* wurtzite AlN, Ge–Si complex (Ge_Al–Si_Al), charge +1, spin 1/2, about Cs symmetry, nucleus: Al with 4 N at 1.88 to 1.90 Å, 3.16 Å from the atom with the most spin, mean of 2 alike: r2SCAN on HSE06 geometries (remark: this charge is never the stable one) Voronoi spin population of the atom 0.008 electrons
* Lu-doped polar orthorhombic Hf0.5Zr0.5O2 (Pca2₁) with Lu on 6.25% of cation sites and charge-compensating vacancies on 1.56% of O sites, Hf15Zr15Lu2O63 SQS (one configuration), (001) film strained biaxially by 0%, collective polarization reversal with role reversal of polar and spacer layers: PBEsol (remark: not checked against measurements) polarisation switching barrier 49.3 meV per formula unit, E_reversed − E_initial (dopants fixed in place) 14.8 meV per formula unit, ½ΔP on switching, c-axis component 49.8 μC/cm²
* entrance-channel complex of the gas-phase InF3 + Si2Cl6 → In(SiCl3)F2 + SiCl3F silylation, spin-zero state: ωB97M-V//ωB97X-D3(BJ) (remark: not checked against measurements) ΔH_298 with respect to the isolated reactants -56.6 kJ mol⁻¹
* otherwise H-covered Ge(001)-2×1, reaction Ge2H6(g) → GeH3* + GeH3* (dissociative adsorption; GeH3 goes to the Ge atom and GeH3 to the Sn atom) at neighbouring atoms of two dimers in one row (bare Ge and bare Sn), 2.56 nm² cell: rev-vdW-DF2//r2SCAN+rVV10 (remark: r2SCAN+rVV10 missed its lab check on barriers; a lower path may exist) barrier height referenced to the adsorbed state 0.82 eV, transition-state energy relative to the separated reactants 0.35 eV, reverse activation energy 2.00 eV, overall activation energy, largest rise from any state to a later one 0.82 eV
* fivefold site on the (01-12) surface of GaF3, ligand transfer F* + TiCl4 → Cl* + TiFCl3, which hands Cl to a top Ga atom (originally bonded to 5 F), cell area 2.01 nm²: HSE06-D3(BJ)//r2SCAN+rVV10 (remark: not checked against measurements; the ligand ends on another atom) ΔE (most strongly bound state found → separated products) 1.45 eV
* Si(100)-(2×1), with one F on each dimer atom, one impact of a neutral 25 eV Cl atom, incident along the normal, aimed at a point 0.1 Å from the highest Si atom, on a line that passes 0.59 Å from F 1.5 Å above the top and 0.10 Å from Si at the top, slab at 0 K, at the moment of the greatest force on the projectile: r2SCAN+rVV10 on r2SCAN geometries (remark: not checked against measurements; one trajectory, not a mean) E_pot relative to the resting slab plus the isolated projectile 8.00 eV
* Zn2SnO4 (space group P4122), Re on Sn's site: r²SCAN (remark: the spin is unsure) Re local moment for q = 0 (PAW sphere) 2.52 Bohr magnetons
* IrAl (space group Pm-3m, #221), Fe-on-Ir substitution (Fe_Ir): optB86b-vdW on r2SCAN geometries local magnetic moment on Fe 0 Bohr magnetons
* the gas-phase protolysis YCp3 + HCl → YCp2Cl + CpH: transition-state theory with Eckart tunneling on ωB97M-V//ωB97X-D3(BJ) (remark: this method missed its lab check on rates; overstated, as the saddle lies below the reactants) common logarithm of the limiting high-pressure reaction probability per collision at 100 °C -3.3, common logarithm of the limiting high-pressure reaction probability per collision at 200 °C -3.3, common logarithm of the limiting high-pressure reaction probability per collision at 300 °C -3.3, common logarithm of the limiting high-pressure reaction probability per collision at 400 °C -3.3
* zinc-blende GaP, Cd–vacancy complex (Cd_Ga–V_P), lowest formation energy configuration for each q: HSE06 (remark: the spin is unsure; not checked against measurements) thermodynamic transition level ε(-1/-2) relative to the valence band maximum at a hydrostatic volumetric strain of -1.5% 1.637 eV, thermodynamic transition level ε(-1/-2) relative to the valence band maximum at a hydrostatic volumetric strain of +1.5% 1.660 eV, thermodynamic transition level -1/-2 above the valence band edge for -2% biaxial strain on (001), in the most stable defect orientation 1.366 eV, CTL (-1/-2) from the valence band edge at -1% strain, [110] uniaxial loading, most favourable orientation 1.523 eV, CTL (-1/-2) from the valence band edge at +1% strain, [110] uniaxial loading, most favourable orientation 1.611 eV
* low-density a-InGaZnO4 (ρ = 5.53 g/cm³), Zn atom (bonded to 5 O; 3.67 Å from the defect) at interstitial H (charge +1; as a hydroxyl; nearest metals Ga at 2.3 Å, Zn at 2.4 Å, Zn at 2.5 Å, Zn at 2.5 Å and Ga at 2.9 Å): r²SCAN (remark: such values missed their lab check; a learned potential made the glass) nuclear quadrupole coupling constant C_Q of ⁶⁷Zn -26.9 MHz, quadrupolar asymmetry 0.39
* vacuum-separated HfO2 (101) slab containing 8 cation planes and constructed from the non-centrosymmetric orthorhombic structure (space group Pca2_1), polar axis along c, 3 HF adsorbed on each surface per 36 Å² cell: PBEsol on r2SCAN+rVV10 geometries (remark: not checked against measurements; includes the effect of the field from its faces' net charge; the bare film is only metastable; it may have no barrier to the lower form; only metastable) ΔE_ads per HF vs. the bare slab (exothermic if negative) -1.931 eV
* θ-Al2O3, Mg–vacancy complex (Mg_Al–V_Al), charge state -1, total spin 3/2, on two Al sites coordinated by 4 and 6 O atoms at average distances of 1.77 and 1.93 Å respectively, approximate point group Cs: HSE06 (remark: the ground state is unsure) sum of Al atomic spin populations -0.04 electrons, sum of Mg atomic spin populations 0.00 electrons, sum of O atomic spin populations 3.04 electrons
* wurtzite ZnO (space group P63mc), Na on Zn's site next to Na on Zn's site, in its lowest form at each charge: r²SCAN (remark: the pair may not be bound; not checked against measurements) minimum principal component of the elastic dipole tensor, charge state -2, Fermi level at the valence band maximum (positive for expansion) 7.1 eV, P2 (principal elastic dipole components ordered P1 ≤ P2 ≤ P3, positive = expansive), q = -2, EF = E_VBM 9.1 eV, highest elastic dipole principal value for the defect with charge -2, Fermi level at the top of the valence band (expansion positive) 9.1 eV
* Y2O3 (bixbyite), (111) surface, no adsorbates, reaction Y(dmae)* + Hdmae(g) → Y(dmae)2* + H* (on O) (dmae = 2-dimethylaminoethoxide) at a top Y atom (originally bonded to 5 O), cell area 1.94 nm²: HSE06-D3(BJ)//r2SCAN+rVV10 (remark: not checked against measurements; a state may be metastable) ligand uptake energy (negative = exothermic) -2.16 eV
* AlF* + H* → Al* + HF* on the Rh(100) surface: rev-vdW-DF2 (remark: this method puts whole depositions too far uphill) reaction energy with each species adsorbed separately 2.10 eV